hybrid DFT (HSE06) gives Y<sub>2</sub>Ni<sub>2</sub>Ga (space group #71) (ε<sub>biax</sub> = +1.5% in the (001) plane, all other strains zero) a lowest optical-branch frequency at the BZ center (negative for an imaginary mode) of 117.6 1/cm. DFT (r2SCAN) gives ordered Hg<sub>0.75</sub>Zn<sub>0.25</sub>Se<sub>0.75</sub>Te<sub>0.25</sub> (space group #6) a lowest optical-branch frequency at the BZ center (negative for an imaginary mode) of 16.47 1/cm.